Calculations on CuZr2GeSi3 in Cmcm with r2SCAN yield a modulus of rigidity (G) of 95 GPa and an elastic modulus of 229 GPa.
With the study of doping limits (r2SCAN+rVV10, against HSE06's band edges), we obtain for CdHgTeSe in R3m an n-type doping limit below the conduction band minimum of -0.43 eV and a p-type dopability limit above the valence band edge of -0.45 eV.
Calculations on PdHf(010) in Cmcm with r2SCAN yield an E_surf of 1.72 J m⁻².
With HSE06, we obtain for Cu2SiTe3 in Cc an E_form of -0.20 eV atom⁻¹.
With r2SCAN+U, we obtain for Fe4SrBaO8(10-12) in P-31m an E_surf of 1.08 J m⁻².
With G₀W₀@r2SCAN, we obtain for Zn4Ca8Ge5Si3O28 in P1 a calculated G₀W₀ quasiparticle band gap of 6.40 eV.
With r2SCAN, we obtain for TlPd6Zr(001) in P4/mmm an E_surf of 1.20 J m⁻².
With HSEsol, we obtain for AlGa15Te8Se32 in I-4 a calculated bandgap of 2.19 eV.
Calculations on the (210) surface of MoFeB in Pnma with r2SCAN yield a r²SCAN adsorption energy of F of -1.031 eV.
With r2SCAN, we obtain for Ti3Zr12PdPb16O48(110) in P1 (remark: perhaps lowered by a distortion) an E_surf of 1.05 J m⁻².
With r2SCAN, we obtain for Mg2TaIr3 in P-3m1 a mean surface energy of the equilibrium morphology of 2.36 J m⁻², a fractional area of the dominant set of symmetry-equivalent faces on the Wulff polyhedron of 28 %, a flatness of the equilibrium crystal habit of 1.04, an elongation of the equilibrium crystal shape of 1, a sphericity of the equilibrium crystal shape of 0.96 and an energy of formation of a 5 nm nanocrystal of -0.376 eV atom⁻¹.
Calculations on CaLaCu4 in Immm with r2SCAN yield a calculated density of 5.98 g/cm3, a decomposition energy ΔE_d (compound minus competing phases) of 16 meV atom⁻¹, a cohesive energy of the solid of 3.74 eV atom⁻¹ and a total DOS at the Fermi energy of 0.60 per eV per atom.
With r2SCAN, we obtain for IrZr15O32 in P1 (remark: the magnetic order is undecided) a maximum on-site magnetic moment of 0.47 μ_B, a magnetization of 0.02 T and an energy advantage of parallel spin alignment over the best alternative arrangement of 0.0 meV per magnetic atom.
With the study of a defect (r2SCAN, along one configuration coordinate), we obtain for Mg on Al's site in wurtzite AlN in P63mc a defect emission linewidth (FWHM) at T = 300 K of 0.56 eV and a defect electron-phonon coupling strength (Huang-Rhys S) of 8.5.
Calculations on Cr2Ta2C3(001) in C2/m with r2SCAN yield an electron work function of 4.04 eV.
Calculations on GaSm3C(110) in Pm-3m with r2SCAN yield an E_surf of 1.00 J m⁻².
With r2SCAN, we obtain for WScN3(10-14) in R3c (remark: may be polar) an E_surf of 2.31 J m⁻².
Calculations on SrMg2N2 in P-3m1 with the study of doping limits (r2SCAN, against HSE06's band edges) yield an n-type doping limit below the conduction band minimum of 0.21 eV, a p-type dopability limit above the valence band edge of 0.43 eV and a lesser of the p-type doping limit above E_V and the n-type doping limit below E_C of 0.21 eV.
With PET-OMATPES, in a cluster expansion on structures that the potential relaxed and DFT didn't, we obtain for TaTiFeO6 in P4_2nm (pair: Ta Ti) a cluster-expansion antisite content at 1000 K based on a machine-learning force field of 50 % and a chemical ordering energy from a cluster expansion fitted to a machine-learning potential of 4 meV atom⁻¹.
With HSE06, we obtain for InGeSe3 in R-3 a calculated bandgap of 1.27 eV.
With r2SCAN+rVV10, we obtain for BaLi2As(011) in Pmmn a valence band maximum below the vacuum level of 2.33 eV.
Calculations on GaScO3 in P6_3cm with r2SCAN (on a learned potential's structures, which DFT didn't relax again where its forces were small, with any size correction from that potential's own relaxations) yield an interstitial Cu migration barrier along the lowest-energy path of 0.515 eV.
Calculations on Mn4FeGe in Cm with r2SCAN yield a modulus of rigidity (G) of 41 GPa and an elastic modulus of 105 GPa.
With r2SCAN+rVV10, we obtain for rock-salt ZrN(100) an E_surf of 1.88 J m⁻².